We ran DFT (r2SCAN) on InAl₂As₂Sb (Cm, monoclinic) (constrained to the InAl₂P₂Sb lattice) and found that its mean distance to the nearest neighbour is 2.462 Å and its mean distance from the As site to its 4 nearest neighbours is 2.481 Å.

We ran DFT (r2SCAN) on TiNbNi₂Zn₂ (P3̄m1, trigonal) (+1.5% (0001) biaxial strain, out-of-plane dimension fixed) and found that its mean distance to the nearest neighbour is 2.518 Å, its shortest distance from Zn to its first shell of neighbours is 2.494 Å and its longest distance from Zn to its first shell of neighbours is 2.823 Å.

When Lu₆TaO₁₂ (R3̄, rhombohedral) (constrained to the Sc₆TaO₁₂ lattice) is calculated with DFT (PBEsol), the mean distance to the nearest neighbour is 2.033 Å and the mean distance from the Lu site to its 6 nearest neighbours is 2.155 Å.

We ran DFT (r2SCAN) on K₂TiN₂ (P3̄m1, trigonal) (+2.4% (0001) biaxial strain, out-of-plane dimension fixed) and found that its mean distance to the nearest neighbour is 2.337 Å, its shortest distance from K to its first shell of neighbours is 2.623 Å and its longest distance from K to its first shell of neighbours is 2.623 Å.

We ran hybrid DFT (HSE06) on Ge4SeTe3 (Cm) (+1.8% shear strain between [010] and [001]) and found that its mean distance to the nearest neighbour is 2.707 Å, its shortest distance from Te to its first shell of neighbours is 2.778 Å and its longest distance from Te to its first shell of neighbours is 3.353 Å.

We ran rev-vdW-DF2 on TaTi2S4Se2 (P3m1) (on the lattice of TaHf2S4Se2) and found that its mean distance to the nearest neighbour is 2.536 Å and its mean distance from the Ti site to its 6 nearest neighbours is 2.494 Å.

We ran DFT (r2SCAN) on V5Se4 (I4/m) (+4.5% uniaxial strain along [100], other dimensions held) and found that its mean distance to the nearest neighbour is 2.533 Å, its shortest distance from Se to its first shell of neighbours is 2.508 Å and its longest distance from Se to its first shell of neighbours is 2.686 Å.

We ran DFT (r2SCAN) on orthorhombic NiGe (Pnma) (-1.5% uniaxial strain along [001], other dimensions held) and found that its mean distance to the nearest neighbour is 2.316 Å, its shortest distance from Ni to its first shell of neighbours is 2.316 Å and its longest distance from Ni to its first shell of neighbours is 2.773 Å.

We ran DFT (r2SCAN) on Cd₄N₂Se (Cmcm, orthorhombic) (constrained to the Ca₄N₂Se lattice) and found that its mean distance to the nearest neighbour is 2.475 Å and its mean distance from the Cd site to its first shell of neighbours is 2.476 Å.

When Sn₂PtS₆ (C2/m, monoclinic) (-1.5% (001) biaxial strain, out-of-plane dimension fixed) is calculated with HSE06+D3, the mean distance to the nearest neighbour is 2.442 Å, the shortest distance from Sn to its first shell of neighbours is 2.525 Å and the longest distance from Sn to its first shell of neighbours is 2.550 Å.

When C₅N₄ (R3c, rhombohedral) (+2.25% [11̄00]/[112̄0] shear strain) is calculated with HSE06+D3, the mean distance to the nearest neighbour is 1.185 Å, the shortest distance from N to its first shell of neighbours is 1.147 Å and the longest distance from N to its first shell of neighbours is 1.148 Å.

When Hf2TiPd4P4 (Pm) (on the lattice of Hf2TiPd4As4) is calculated with DFT (r2SCAN), the mean distance to the nearest neighbour is 2.511 Å and the mean distance from the P site to its first shell of neighbours is 2.639 Å.

We ran DFT (r2SCAN) on AsTe (Fm-3m) (+2.4% shear strain between [001] and [110]) and found that its mean distance to the nearest neighbour is 2.952 Å, its shortest distance from As to its first shell of neighbours is 2.952 Å and its longest distance from As to its first shell of neighbours is 2.952 Å.

When Pt₃PdSe₈ (R3̄m, rhombohedral) (+3.6% [112̄0]/[0001] shear strain) is calculated with r²SCAN+D3(BJ), the mean distance to the nearest neighbour is 2.506 Å, the shortest distance from Pt to its first shell of neighbours is 2.504 Å and the longest distance from Pt to its first shell of neighbours is 2.507 Å.

When Ag₅Co₂S₄Br (I4mm, tetragonal) (constrained to the Na₅Co₂S₄Br lattice) is calculated with DFT (PBEsol), the mean distance to the nearest neighbour is 2.489 Å and the mean distance from the Ag site to its first shell of neighbours is 3.081 Å.

When KLi₃S₂ (R3̄m, rhombohedral) is calculated with DFT (r2SCAN) (remark: doubtful), the mean distance to the nearest neighbour is 2.514 Å.

When CoPtNi2Si5 (Imm2) (+4.5% biaxial strain in the (001) plane, other dimensions held) is calculated with DFT (r2SCAN), the mean distance to the nearest neighbour is 2.361 Å, the shortest distance from Pt to its first shell of neighbours is 2.548 Å and the longest distance from Pt to its first shell of neighbours is 2.796 Å.

We ran HSE06+D3 on AlGa3S4Br4 (Cm) (on the lattice of AlGa3S4I4) and found that its mean distance to the nearest neighbour is 2.277 Å and its mean distance from the Br site to its first shell of neighbours is 2.266 Å.

We ran HSE06+D3 on LiCdI₃ (C2/m, monoclinic) (under uniaxial strain of +1.6% in the [100] direction, other dimensions fixed) and found that its mean distance to the nearest neighbour is 2.810 Å, its shortest distance from Li to its first shell of neighbours is 2.841 Å and its longest distance from Li to its first shell of neighbours is 3.098 Å.

We ran HSE06+D3 on HfSnS₄ (C2/m, monoclinic) (+3% (100) biaxial strain, out-of-plane dimension fixed) and found that its mean distance to the nearest neighbour is 2.560 Å, its shortest distance from Sn to its first shell of neighbours is 2.566 Å and its longest distance from Sn to its first shell of neighbours is 2.621 Å.

When Sc₂AgLi (Cmcm, orthorhombic) (constrained to the Sc₂AgZn lattice) is calculated with DFT (r2SCAN), the mean distance to the nearest neighbour is 2.889 Å and the mean distance from the Li site to its 14 nearest neighbours is 3.117 Å.

When La2CoNiCu2Si4 (P4mm) (+3% biaxial strain in the (110) plane, other dimensions held) is calculated with DFT (r2SCAN), the mean distance to the nearest neighbour is 2.567 Å, the shortest distance from Cu to its first shell of neighbours is 2.495 Å and the longest distance from Cu to its first shell of neighbours is 2.529 Å.

When Ga₂Al₂NP₃ (Cm, monoclinic) (+2% (100) biaxial strain, out-of-plane dimension fixed) is calculated with hybrid DFT (HSE06), the mean distance to the nearest neighbour is 2.171 Å, the shortest distance from Al to its first shell of neighbours is 1.958 Å and the longest distance from Al to its first shell of neighbours is 2.121 Å.

We ran r²SCAN+rVV10 on NbW₂S₆ (Cm, monoclinic) (constrained to the NbW₂Se₆ lattice) and found that its mean distance to the nearest neighbour is 2.440 Å and its mean distance from the S site to its 3 nearest neighbours is 2.460 Å.

We ran hybrid DFT (HSE06) on Nb2O5 (C2/m) (+3.38% shear strain between [100] and [010]) and found that its mean distance to the nearest neighbour is 1.843 Å, its shortest distance from Nb to its first shell of neighbours is 1.805 Å and its longest distance from Nb to its first shell of neighbours is 2.122 Å.

When Au₂CdGeS₄ (Pmn2₁, orthorhombic) (constrained to the Au₂ZnGeS₄ lattice) is calculated with DFT (r2SCAN), the mean distance to the nearest neighbour is 2.289 Å and the mean distance from the Cd site to its 4 nearest neighbours is 2.593 Å.

When Hf₂Ga₃ (Cmcm, orthorhombic) is calculated with DFT (r2SCAN) (remark: doubtful: two programs disagree under PBEsol), the mean distance to the nearest neighbour is 2.551 Å, the lattice constant a is 3.650 Å, the lattice constant b is 24.51 Å, the lattice constant c is 3.949 Å and the mean distance from the Ga site to its first shell of neighbours is 2.377 Å.

When vanadium-gallium (Pm3̄n, cubic) (constrained to the Mo₃Ga lattice) is calculated with DFT (r2SCAN), the mean distance to the nearest neighbour is 2.546 Å and the mean distance from the V site to its 14 nearest neighbours is 2.874 Å.

We ran DFT (PBEsol) on CoPb₈ (P6̄2m, hexagonal) (constrained to the CoIn₈ lattice) and found that its mean distance to the nearest neighbour is 2.829 Å and its mean distance from the Pb site to its first shell of neighbours is 3.075 Å.

We ran DFT (r2SCAN) on Ga₃Al₅N₇P (P3m1, trigonal) (+0.75% [11̄00]/[0001] shear strain) and found that its mean distance to the nearest neighbour is 1.936 Å, its shortest distance from Ga to its first shell of neighbours is 1.951 Å and its longest distance from Ga to its first shell of neighbours is 2.196 Å.

We ran DFT (r2SCAN) on URhGa5 (P4/mmm) (+2.4% uniaxial strain along [100], other dimensions held) and found that its mean distance to the nearest neighbour is 2.661 Å, its shortest distance from U to its first shell of neighbours is 2.939 Å and its longest distance from U to its first shell of neighbours is 3.360 Å.

When ThFe₂Si₂ (I4/mmm, tetragonal) (under uniaxial strain of -3.6% in the [100] direction, other dimensions fixed) is calculated with DFT (r2SCAN), the mean distance to the nearest neighbour is 2.397 Å, the shortest distance from Fe to its first shell of neighbours is 2.234 Å and the longest distance from Fe to its first shell of neighbours is 2.260 Å.